Within r2SCAN, monoclinic HfNbZrTiO8 in Pm is found to have a net magnetization of 0.08 Bohr magnetons per atom.
Within PBEsol, cubic Cs2NaFeF6 in Fm-3m is found to have a net magnetization of 0.50 Bohr magnetons per atom.
Within PBE, WHfMoReSe8 in Pmm2 is found to have a net magnetization of 0.01 Bohr magnetons per atom.
Within PBEsol, the (110) CsCl-type FeCo surface (film 4.0 angstroms in thickness) is found to have a net magnetization of 2.24 Bohr magnetons per atom.
Heusler FeCo2In in Fm-3m was studied in PBE, where its net magnetization equals 1.27 Bohr magnetons per atom.
tetragonal VFePd3Ni3 in P-4m2 was studied in vdW-DF-cx, where its net magnetization equals 0.66 Bohr magnetons per atom.
Ru2Co2Pt3Ge2Si2 in P3m1 was studied in optB86b-vdW, where its net magnetization equals 0.18 Bohr magnetons per atom.
Hf2TiVO8 in Cm was studied in r2SCAN, where its net magnetization equals 0.08 Bohr magnetons per atom.
Within PBE, the (110) orthorhombic CoNiSi2 surface in Pmm2 (film 8.7 angstroms in thickness) is found to have a net magnetization of 0.00 Bohr magnetons per atom.
MnFe2Ni3 in Pmmm was studied in PBEsol, where its net magnetization equals 1.35 Bohr magnetons per atom.
the (11-20) rhombohedral CoAg surface in R-3m (film 5.4 angstroms in thickness) was studied in revPBE, where its net magnetization equals 0.91 Bohr magnetons per atom.
Within PBEsol, the (100) orthorhombic ordered FeSe0.5Te0.5 surface in Pmmn (film 3.9 angstroms in thickness) is found to have a net magnetization of 0.53 Bohr magnetons per atom.
Within PBEsol, the (001) tetragonal lithium iron(III) oxide surface in I4_1/amd (film 6.1 angstroms in thickness) is found to have a net magnetization of 1.01 Bohr magnetons per atom.
the (001) monoclinic MnFe2CoNi2 surface in P2/m (film 6.1 angstroms in thickness) was studied in WC, where its net magnetization equals 2.08 Bohr magnetons per atom.
rhombohedral TiAlO3 in R3c was studied in PBEsol, where its net magnetization equals 0.20 Bohr magnetons per atom.
Within PBE+D3, tetragonal CeAlSi in I4_1md is found to have a net magnetization of 0.25 Bohr magnetons per atom.
Within vdW-DF-C09, the (0001) trigonal RuCo2 surface in P-3m1 (film 18.7 angstroms in thickness) is found to have a net magnetization of 0.95 Bohr magnetons per atom.
the (110) tetragonal Fe2CoNi surface in P4/mmm (film 8.1 angstroms in thickness) was studied in PBEsol (remark: doubtful: the cells may differ in a second way, such as a distortion that only some of them made, so their differences needn't come from the stated change), where its net magnetization equals 1.98 Bohr magnetons per atom.
A 2D sheet of monoclinic BiVP2Br2 in Pm (1 layer thick) was studied in r2SCAN, where its net magnetization equals 0.05 Bohr magnetons per atom.
Within PBE, hexagonal MnMoN2 in P6_3/mmc is found to have a net magnetization of 0.58 Bohr magnetons per atom.
Within PBE, the (11-20) trigonal CoNiCu surface in P3m1 (film 6.2 angstroms in thickness) is found to have a net magnetization of 0.81 Bohr magnetons per atom.
Within r2SCAN, monoclinic Ca2Ir2SO5 in Cm is found to have a net magnetization of 0.00 Bohr magnetons per atom.
Within WC, the (0001) hcp nickel surface (film 11.9 angstroms in thickness) is found to have a net magnetization of 0.64 Bohr magnetons per atom.
the (0001) trigonal EuCd2As2 surface in P-3m1 (film 7.1 angstroms in thickness) was studied in PBEsol, where its net magnetization equals 1.40 Bohr magnetons per atom.